{"compound": "cubic Y2O3", "space_group": "Ia-3", "system": "Au on Y's site, on the 24d site with 6 O neighbours at a mean 2.28 Å", "method": "r²SCAN", "minimum Au–O interatomic distance in charge state -4 [angstrom]": 2.46, "off-centre displacement of the Au atom at charge -4 [angstrom]": 1.36}
{"compound": "alpha-MoO3", "space_group": "Pnma, No. 62", "system": "Au incorporated on the Mo sublattice", "method": "HSE06", "minimum Au–O interatomic distance in charge state +1 [angstrom]": 1.90, "off-centre displacement of the Au atom at charge +1 [angstrom]": 0.53, "minimum Au–O interatomic distance in charge state 0 [angstrom]": 1.92, "off-centre displacement of the Au atom at charge 0 [angstrom]": 0.48, "minimum Au–O interatomic distance in charge state -3 [angstrom]": 1.93, "off-centre displacement of the Au atom at charge -3 [angstrom]": 0.16}
{"compound": "cubic SrTiO3", "space_group": "Pm-3m, No. 221", "system": "Au incorporated on the Ti sublattice", "method": "r²SCAN", "minimum Au–O interatomic distance in charge state -3 [angstrom]": 1.98, "off-centre displacement of the Au atom at charge -3 [angstrom]": 0.99}
{"compound": "ordered Hf0.5Zr0.5O2", "space_group": "P21, No. 4", "system": "Au incorporated on the Hf sublattice, alloy with ordered site occupancies", "method": "HSE06", "minimum Au–O interatomic distance in charge state +1 [angstrom]": 1.97, "off-centre displacement of the Au atom at charge +1 [angstrom]": 0.33, "minimum Au–O interatomic distance in charge state 0 [angstrom]": 1.99, "off-centre displacement of the Au atom at charge 0 [angstrom]": 0.30, "minimum Au–O interatomic distance in charge state -1 [angstrom]": 1.98, "off-centre displacement of the Au atom at charge -1 [angstrom]": 0.27}